DFT results

Formula & Symmetry & System & Method & Median mean free path (MFP) of heat-conducting phonons [nm] & v$_{median}$ of heat-carrying phonons [km s⁻¹] & Median τ of heat-carrying phonons [ps] \\
\hline
Ba3 Ca1 Mo2 O9 & C2 & temp. 600 K & r²SCAN+U & 7.0 & 2.6 & 2.5 \\
Bi2 Fe1 Hf2 Ni1 & I-42d & temp. 600 K & r2SCAN & 22 & 2.1 & 9.0 \\
Al2 Se2 Sr1 Te2 & Cccm & temp. 300 K & r²SCAN+rVV10 & 9.9 & 1.8 & 5.7 \\
Na$_4$SiO$_4$ (sodium orthosilicate) & P-1 & temp. 300 K & r2SCAN & 12 & 3.3 & 3.5 \\